First-principles data

compound & space group & system & theory & remark & surface energy [J/m²] \\
\hline
Sc3IrRh2Sn3 & P-62m & (10-10) surface, 6.4 Å film & PBEsol & - & 1.6 \\
Ta$_5$Mo$_4$Pt(110) surface & P4/mmm, tetragonal & thickness t = 4.6 Å & r2SCAN & - & 2.7 \\
BiSF & P63mc & (11-20) surface, 8.1 Å film & HISS & doubtful: it includes the strain energy of another functional's geometry & 0.3 \\
Fr$_2$HCl(10-10) surface & R-3m, rhombohedral & thickness t = 8.2 Å & PBEsol & - & 0.2 \\
CoCr$_2$Te$_4$(110) surface & C2/m, monoclinic & thickness t = 11.2 Å & r2SCAN & - & 0.6 \\
zircon-type holmium orthovanadate(110) surface & - & thickness t = 5.0 Å & r2SCAN & doubtful: the reference from which the result counts may be unsound & 0.5 \\
Mg4PtSi2 & R-3m & (11-20) surface, 11.0 Å film & PBEsol & - & 1.0 \\
Co3PtNi3 & P63/m & (0001) surface, 6.1 Å film & PBEsol & - & 2.2 \\
Ni$_2$AuIn(10-10) surface & P6mm, hexagonal & thickness t = 10.2 Å & PET-OMat-S (machine-learned potential) & - & 1.1 \\
KTlO(010) surface & C2/m, monoclinic & thickness t = 3.6 Å & PBEsol+D3(BJ) & doubtful: it includes the strain energy of another functional's geometry & 0.6 \\
SrAlSiH(11-20) surface & P3m1, trigonal & thickness t = 4.2 Å & HSEsol & doubtful: it includes the strain energy of another functional's geometry & 1.0 \\
CoPd$_2$(001) surface & C2/m, monoclinic & thickness t = 5.9 Å & HSE06 & doubtful: it includes the strain energy of another functional's geometry & 1.0 \\
Cr4Ni & Fmmm & (010) surface, 7.7 Å film & vdW-DF2 & doubtful: it includes the strain energy of another functional's geometry & 2.4 \\
Sc$_3$CP(110) surface & Cmcm, orthorhombic & thickness t = 13.3 Å & r²SCAN+D3(BJ) & - & 2.0 \\
Hf$_2$ZnSi(100) surface & P2$_1$/m, monoclinic & thickness t = 9.9 Å & BEEF-vdW & doubtful: it includes the strain energy of another functional's geometry & 2.0 \\
Co$_3$Pt(100) surface & I4/mmm, tetragonal & thickness t = 7.2 Å & MACE-MPA-0 (machine-learned potential) & - & 2.3 \\
BaO$_3$(010) surface & Aea2, orthorhombic & thickness t = 14.3 Å & optB88-vdW & - & 0.5 \\
Ga$_3$Al$_2$P$_5$(100) surface & C2, monoclinic & thickness t = 4.3 Å & HISS & doubtful: it includes the strain energy of another functional's geometry & 1.6 \\
Ta$_4$GeSi(101) surface & P4/mcc, tetragonal & thickness t = 5.9 Å & r2SCAN & - & 2.5 \\
CaIr2SiGe & P4/nmm & (100) surface, 4.1 Å film & MACE-MPA-0 (machine-learned potential) & - & 1.3 \\
TiRu$_5$Si$_4$(110) surface & P4/mmm, tetragonal & thickness t = 4.2 Å & HSE06 & doubtful: it includes the strain energy of another functional's geometry & 2.2 \\
V$_2$MoMn(110) surface & Fm-3m, cubic & thickness t = 4.2 Å & r2SCAN & - & 3.0 \\
lithium azide (LiN$_3$) & R-3m, rhombohedral & (11-20) surface plane, thickness t = 8.1 Å & HSE06 & - & 0.1 \\
TaAu$_4$(110) surface & I4/mmm, tetragonal & thickness t = 8.2 Å & r2SCAN & - & 1.5 \\
PtNi$_2$Cu$_3$(11-20) surface & P-6m2, hexagonal & thickness t = 3.9 Å & SevenNet-0 (machine-learned potential) & - & 1.7 \\
ZrAu$_2$(110) surface & I4/mmm, tetragonal & thickness t = 12.5 Å & PET-MAD-S 1.6 (machine-learned potential) & - & 1.3 \\
CdSbO$_2$Cl(110) surface & P2$_1$/m, monoclinic & thickness t = 6.6 Å & HSE06 & - & 0.3 \\
Ga$_3$As$_2$Sb(110) surface & Cmc2$_1$, orthorhombic & thickness t = 4.0 Å & HSE06 & - & 0.4 \\
Ba$_5$Zn$_4$Ga(110) surface & P4/mmm, tetragonal & thickness t = 11.3 Å & r2SCAN & - & 0.5 \\
Sr4PbS5 & I4/m & (110) surface, 20.0 Å film & OFR2 & doubtful: it includes the strain energy of another functional's geometry & 0.7 \\
Ba$_3$Mg$_2$(110) surface & P4/mmm, tetragonal & thickness t = 6.0 Å & HSE06 & doubtful: it includes the strain energy of another functional's geometry & 0.4 \\
Pd$_2$Au$_2$Cu(110) surface & C2/m, monoclinic & thickness t = 14.1 Å & PET-OMAD-S (machine-learned potential) & - & 1.6 \\